Simulation summary

With DFT-r2SCAN, we obtain for a (111)-oriented cubic AlCa3O surface in Pm-3m (terminated by a half layer of O over Ca3Al) a workfunction of 3.60 eV.
With DFT-r2SCAN, we obtain for a (001)-oriented tetragonal Cu4Ti2Sc surface in I4/mmm (terminated by Sc over Cu) a workfunction of 3.54 eV.
With r2SCAN+rVV10, we obtain for the (10-11) surface of Y2PTe in P63/mmc (ending in Te over Y and P) a workfunction of 3.58 eV.
With DFT-r2SCAN, we obtain for a (100)-oriented inverse Heusler CoFe2Si surface (terminated by FeSi over FeCo) a workfunction of 4.04 eV.
With DFT-r2SCAN, we obtain for a (111)-oriented cubic praseodymium monoxide surface in Fm-3m (terminated by a half layer of Pr over O) a workfunction of 3.32 eV.
Calculations on a (101)-oriented tetragonal Fe8V4Tb surface in I4/mmm (terminated by Fe over V) with DFT-r2SCAN yield a workfunction of 4.21 eV.
Calculations on a (0001)-oriented hexagonal niobium carbide surface in P63/mmc (terminated by a half layer of Nb over C, Nb, C, Nb and C) with DFT-r2SCAN yield a workfunction of 3.22 eV. As measured, NbC (Fm-3m) has a work function of 3.8 eV.
With DFT-r2SCAN, we obtain for a (001)-oriented tetragonal CuPt3La2Si4 surface in P-4m2 (terminated by Pt over 2 Si) a workfunction of 4.88 eV.
With DFT-r2SCAN, we obtain for a (111)-oriented Heusler MnNi2Sb surface in Fm-3m (terminated by Mn over Ni) a workfunction of 3.50 eV.
With DFT-r2SCAN, we obtain for the (102) surface of NbWMo2B4 in Amm2 (ending in Nb over 2 B) a workfunction of 4.22 eV.
With DFT-r2SCAN, we obtain for a (100)-oriented monoclinic SnIn4Co2Zr4 surface in P2/m (terminated by a half layer of Sn over In) a workfunction of 4.59 eV.
Calculations on a (001)-oriented MoSi2-type PdZr2 surface (terminated by Zr over Zr) with DFT-r2SCAN yield a workfunction of 3.64 eV.
Calculations on a (10-11)-oriented trigonal TaPtBaO6 surface in P312 (terminated by 2 O over Pt) with DFT-r2SCAN yield a workfunction of 5.77 eV.
With DFT-r2SCAN, we obtain for a (100)-oriented tetragonal Nb5Sr2O9 surface in P4/mmm (terminated by Sr2NbO4 over Nb4O5) a workfunction of 1.65 eV.
Calculations on the (100) surface of L10 CoNi in P4/mmm (ending in half a plane of Co over Ni) with DFT-r2SCAN yield a workfunction of 4.52 eV.
With DFT-r2SCAN, we obtain for the (001) surface of Sc3FeSi3 in C2/m (ending in ScSi over ScSi) a workfunction of 3.52 eV.
Calculations on the (101) surface of La2ZnGa10 in I4/mmm (ending in Ga over Ga, Ga, Ga and La) with DFT-r2SCAN yield a workfunction of 4.19 eV.
Calculations on a (111)-oriented orthorhombic NiCeC2 surface in Amm2 (terminated by C over C and Ce) with DFT-r2SCAN yield a workfunction of 2.85 eV.
Calculations on the (001) surface of YSi3 in I4/mmm (ending in 2 Y over Y) with DFT-r2SCAN yield a workfunction of 2.90 eV.
Calculations on a (021)-oriented monoclinic Ga3Mg9Sr surface in C2/m (terminated by a half layer of Mg over SrMg4) with DFT-r2SCAN yield a workfunction of 3.47 eV.
With DFT-r2SCAN, we obtain for a (001)-oriented D022 Ni3V surface (terminated by VNi over 2 Ni) a workfunction of 4.73 eV.
Calculations on a (010)-oriented orthorhombic In2RhLa surface in Cmcm (terminated by La over 2 In) with DFT-r2SCAN yield a workfunction of 3.11 eV.
Calculations on a (10-10)-oriented hexagonal Ir3LaGe2 surface in P6/mmm (terminated by LaIr over Ge) with DFT-r2SCAN yield a workfunction of 3.93 eV.
With DFT-r2SCAN, we obtain for a (010)-oriented monoclinic Ga4Pt2Sc3 surface in C2/m (terminated by Ga4Pt2Sc3 over Ga4Pt2Sc3) a workfunction of 4.43 eV.
Calculations on the (100) surface of HfTi3N in Pmn21 (ending in 2 Ti over HfTiN) with DFT-r2SCAN yield a workfunction of 3.36 eV.
With DFT-r2SCAN, we obtain for a (001)-oriented monoclinic Nb3CaO8 surface in Cm (terminated by O over 2 O) a workfunction of 2.73 eV.
With DFT-r2SCAN, we obtain for a (10-110)-oriented rhombohedral NbHf4C5 surface in R-3m (terminated by NbHf4C5 over NbHf4C5) a workfunction of 3.81 eV.
Calculations on a (110)-oriented cubic Hg3Zr surface in Pm-3m (terminated by ZrHg over 2 Hg) with DFT-r2SCAN yield a workfunction of 3.74 eV.
With DFT-r2SCAN, we obtain for a (103)-oriented tetragonal Co4Y3B4N3 surface in I4/mmm (terminated by a half layer of Y over Y and Co) a workfunction of 2.99 eV.
With DFT-r2SCAN, we obtain for a (01-15)-oriented rhombohedral Sc8C3N surface in R-3m (terminated by 2 Sc over CN) a workfunction of 3.39 eV.
Calculations on a (110)-oriented cubic PdRhNb6 surface in Pm-3 (terminated by a half layer of Nb over 2 Nb and 2 Nb) with DFT-r2SCAN yield a workfunction of 3.75 eV.
With r2SCAN+rVV10, we obtain for a (0001)-oriented rhombohedral BiSb2Te4 surface in R-3m (terminated by Te over Sb) a workfunction of 4.38 eV.